## berlinite (AlPO4) [P3121]
PBEsol results
remark: doubtful
orientationally averaged effective hole mass (harmonic average): 3.774 m_e

## tetragonal KP5YZn6 [I4mm, no. 107]
PBE results
formation energy from the elements: -0.34 eV per atom

## orthorhombic Hf2KO6Ti [Amm2, no. 38]
PBEsol results
largest local magnetic moment (spin contribution): 0.871 Bohr magnetons

## monoclinic CGeSi4 [Cm, no. 8]
PBEsol results
formation energy from the elements: 0.18 eV per atom

## monoclinic ordered PtSi0.25Sn0.75 [Pm, no. 6]
PET-MAD-S 1.6 (machine-learned potential) results
formation energy from the elements: -0.53 eV per atom

## monoclinic GeO8Pb7 [Cm, no. 8], (001) plane strained biaxially by -2%
rev-vdW-DF2 results
length of lattice vector a: 4.994 Å
lattice parameter b: 4.833 Å
c: 24.09 Å
theoretical density: 9.431 g/cm3
average nearest-neighbor distance: 2.195 Å
minimum first-shell distance around Ge: 1.902 Å

## tetragonal ordered Hf0.75Zr0.25O2 [P-42m, no. 111], (001) plane strained biaxially by +0.5%
PBE results
average electron effective mass: 0.92 m_e

## tetragonal As2OSr4 [I4/mmm, no. 139]
LDA results
modulus of rigidity (Hill average): 37.99 GPa
aggregate Young's modulus Y (VRH): 93.29 GPa
elastic modulus C11: 127.2 GPa
elastic modulus C12: 21.04 GPa
elastic modulus C13: 27.10 GPa

## orthorhombic ordered Sn0.5Si0.5O2 [Cmmm, no. 65]
PBE results
length of lattice vector a: 6.328 Å
lattice parameter b: 6.506 Å
c: 2.979 Å
theoretical density: 5.708 g/cm3
average nearest-neighbor distance: 1.854 Å
minimum first-shell distance around O: 1.775 Å

## monoclinic ordered MgSn0.5Si0.5N2 [Pc, no. 7]
HSE06@PBE results
calculated smallest direct gap: 3.375 eV

## tetragonal CeGa3Pt [I-4m2, no. 119]
PBEsol results
formation energy from the elements: -0.69 eV per atom

## HfGeTi2Se8 [Pmm2]
rVV10 results
formation energy from the elements: -0.76 eV per atom

## trigonal Ba3SeTe2 [P3m1, no. 156], P3m1 ordering, 31% unlike pairs
HSE06 results
remark: doubtful: it includes the strain energy of another functional's geometry
energy measured from that of the P-6m2 ordering with an unlike-pair fraction of 38%: -6.475 meV/atom

## orthorhombic ordered Hf0.25Zr0.5Ti0.25N [Pmm2, no. 25], (001) plane strained biaxially by -3%
r2SCAN results
maximum first-shell Ti–neighbour separation r_max: 2.199 Å
perpendicular strain ε⊥ along the (001) normal: 2.201 %

## rhombohedral NSiVZr [R3m, no. 160]
PET-OMat-S (machine-learned potential) results
cell volume per atom: 13.6 A^3/atom

## Al3NP2, free-standing 2D crystal
PBE results
in-plane ⟨Y2D⟩: 71.13 N/m

## LiAgClBr [P4/mmm]
PBE+D3 results
orientationally averaged effective hole mass (harmonic average): 0.553 m_e
modulus of rigidity (Hill average): 13.52 GPa
aggregate Young's modulus Y (VRH): 36.30 GPa
elastic modulus C11: 57.07 GPa
elastic modulus C12: 29.65 GPa

## InAlSb2 [P-4m2], -0.5% uniaxial strain along [100]
mBJ results
remark: doubtful
average electron effective mass: 0.08 m_e

## hexagonal tungsten mononitride [P-6m2, no. 187], lattice fixed to that of TaN
PBE results
frequency of the lowest Γ-point optical mode (negative values denote imaginary frequencies): 380.2 1/cm

## triclinic GeN2OSi [P1, no. 1], P1 ordering, 62% unlike pairs
MS2 results
remark: doubtful: it includes the strain energy of another functional's geometry
energy relative to the ordered Cm structure: -6.993 meV/atom

## tetragonal ordered SnGe2Ta0.5Nb1.5Sb [I4mm, no. 107]
SevenNet-l3i5 (machine-learned potential) results
formation energy from the elements: -0.25 eV per atom

## monoclinic MoN4Nb2Zr [P2/m, no. 10]
PET-OMat-S (machine-learned potential) results
formation energy from the elements: -0.91 eV per atom

## tetragonal ordered GaAs0.5Sb0.5 [P-4m2, no. 115], lattice fixed to that of In2AsSb
PBE results
bulk modulus B: 15 GPa

## tetragonal ordered Hf0.5Zr0.5C [P4/mmm, no. 123]
PBEsol results
theoretical density: 9.777 g/cm3
average nearest-neighbor distance: 2.319 Å
length of lattice vector a: 3.280 Å
c: 4.637 Å
Zr-site bond length averaged over the 6 nearest neighbours: 2.319 Å